{"compound": "a-InGaZnO4 model prepared by cooling at 270 K/ps", "system": "O atom (bonded to 2 In and 1 Zn; 3.80 Å from the defect) at an O vacancy holding one H (charge +1; as H on metal; the missing O was bonded to 1 Ga and 3 Zn; nearest metals Ga at 1.8 Å, Zn at 2.1 Å, Zn at 2.3 Å, Zn at 2.8 Å and Zn at 2.9 Å)", "method": "DFT (r2SCAN)", "remark": "such values missed their lab check; a learned potential made the glass", "quadrupole coupling C_Q of ¹⁷O [MHz]": 5.27, "field-gradient asymmetry η": 0.85}